Simulation summary

DFT (LDA) predicts that the monoclinic TaVF(010) surface [Cm] (6.1 Å thin film) has a surface energy of 1.96 J/m².
SevenNet-0 (machine-learned potential) predicts that the wurtzite MgTe(10-10) surface [P63mc] (15.8 Å thin film) has a surface energy of 0.28 J/m².
DFT-PBE gives the rock-salt TiN(001) surface [Fm-3m] (6.4 Å thin film) a surface energy of 1.22 J/m².
PW91 gives the rhombohedral AuAg(11-20) surface [R-3m] (7.3 Å thin film) (remark: doubtful: it includes the strain energy of another functional's geometry) a surface energy of 0.90 J/m².
DFT-PBEsol predicts that the (110) surface of R-Nb2O5 [C2/m] (11.0 Å film) has a surface energy of 0.69 J/m².
DFT-PBE gives the tetragonal Li2CaGeO4(100) surface [I-42m] (10.3 Å thin film) (remark: doubtful: it includes the strain energy of another functional's geometry) a surface energy of 0.94 J/m².
SevenNet-l3i5 (machine-learned potential) predicts that the tetragonal NaMnP(100) surface [P4/nmm] (9.4 Å thin film) has a surface energy of 0.80 J/m².
DFT-PBE gives the monoclinic RuNiGe2(001) surface [P21/m] (18.9 Å thin film) (remark: doubtful: it includes the strain energy of another functional's geometry) a surface energy of 1.50 J/m².
DFT-PBEsol predicts that the cubic TiCoBi(110) surface [F-43m] (8.4 Å thin film) has a surface energy of 1.60 J/m².
DFT (r2SCAN) predicts that the tetragonal MgAg3(100) surface [I4/mmm] (6.1 Å thin film) (remark: doubtful: it includes the strain energy of another functional's geometry) has a surface energy of 1.03 J/m².
DFT (r2SCAN) gives the rhombohedral Ni3S2(0001) surface (4.7 Å thin film) (remark: doubtful: it includes the strain energy of another functional's geometry) a surface energy of 1.42 J/m².
DFT-PBE gives the hexagonal Ni3Sn(0001) surface (8.4 Å thin film) (remark: doubtful: it includes the strain energy of another functional's geometry) a surface energy of 1.30 J/m².
SevenNet-0 (machine-learned potential) gives the (110) surface of Li [Im-3m] (9.7 Å film) a surface energy of 0.27 J/m².
MS2 predicts that the monoclinic Ta3Ge4Si2(001) surface [C2] (20.0 Å thin film) (remark: doubtful: it includes the strain energy of another functional's geometry) has a surface energy of 2.34 J/m².
PBE+D3 predicts that the (11-20) surface of GaAlN2 [P3m1] (7.9 Å film) (remark: doubtful: it includes the strain energy of another functional's geometry) has a surface energy of 2.26 J/m².
MS2 gives the (100) surface of stishovite (SiO2) [P42/mnm] (4.2 Å film) (remark: doubtful: it includes the strain energy of another functional's geometry) a surface energy of 1.32 J/m². Measurements on SiO2 (amorphous) find a mean surface energy of 0.27 J/m² (surface enthalpy).